Crystal; Space group; System; Theory; Remark; Average nearest-neighbor outward relaxation at the defect site [Å]; Maximum displacement of a host atom from its unrelaxed position [Å]
Al2AsSb; P3m1; neutral vacancy on the Sb sublattice, calculated in a cell of 36 atoms; DFT-PBEsol; -; -0.221; 0.737
TaTi3Si4; Pmmm; neutral Ta vacancy, 32-atom cell; DFT-PBEsol; -; -0.066; 0.106
HgIn; R-3m; neutral vacancy on the Hg sublattice, calculated in a cell of 32 atoms; DFT-PBE; -; -0.037; 0.234
GeSi3; Pm; neutral vacancy on the Ge sublattice (site 3 of 3), calculated in a cell of 24 atoms; DFT (r2SCAN); doubtful: the cells may differ in a second way, such as a distortion that only some of them made, so their differences needn't come from the stated change; 0.172; 0.797
stishovite (SiO2); P42/mnm; neutral vacancy on the Si sublattice, calculated in a cell of 24 atoms; DFT (r2SCAN); -; 0.117; 0.141
Na3HfF8; Cmcm; neutral F vacancy (next to 2 F and 4 Na), 24-atom cell; DFT-PBE; -; 0.076; 0.580
BiMn2SbO6; R3; neutral Mn vacancy (site 1 of 2), 30-atom cell; DFT-PBEsol; -; 0.226; 0.674
YSc6InN8; Cmmm; neutral vacancy on the N sublattice (next to 1 In and 5 Sc), calculated in a cell of 32 atoms; DFT-PBE; -; 0.050; 0.299
HfPtSi2; Pmn21; neutral Pt on the Si site (next to 4 Hf, 3 Pt and 3 Si), calculated in a cell of 32 atoms; DFT-PBEsol; -; 0.036; 0.215
hexagonal WSi2; -; neutral vacancy on the W sublattice, calculated in a cell of 27 atoms; DFT-PBEsol; -; -0.059; 0.124
Mo4S3Se2Te3; Cm; neutral vacancy on the Mo sublattice (next to 1 S, 2 Se and 3 Te), calculated in a cell of 24 atoms; rev-vdW-DF2; -; -0.032; 0.551
B2NP; P3m1; neutral vacancy on the B sublattice (3-fold site), calculated in a cell of 36 atoms; DFT-PBE; -; 0.416; 0.510
Ga7Te10; R32; neutral vacancy on the Te sublattice (site 5 of 5), calculated in a cell of 34 atoms; DFT-PBE; -; -0.134; 0.867
IrCu2Al3; Cmmm; neutral vacancy on the Al sublattice (8-fold site), calculated in a cell of 24 atoms; DFT-PBEsol; -; -0.106; 0.239
TiNb3C2N2; P-6m2; neutral N vacancy, 32-atom cell; DFT-PBE; -; 0.033; 0.146
HfZrCN; R-3m; neutral Hf on the Zr site, calculated in a cell of 32 atoms; DFT-PBEsol; -; -0.021; 0.028